[r2SCAN+rVV10] Be2ScAlSi2O8(OH)2 (space group No. 7), spin-restricted: volume = 9 Å³/atom
[r²SCAN] Ba4S3Cl2 (space group C2/m): volume = 37 Å³/atom